Calculated properties

- HfZrTaW3(21-31) (R3m): r2SCAN surface energy per unit area 3.13 J m-2
- Ta3SiN4 (Pm-3m), (211) surface: r2SCAN (remark: perhaps lowered by a distortion) surface energy per unit area 0.14 J m-2
- AgAsO2 (Pbca), (104) surface: r2SCAN (remark: perhaps lowered by a distortion) surface energy per unit area 0.19 J m-2
- BTGS(20-21) (P321): r2SCAN surface energy per unit area 1.10 J m-2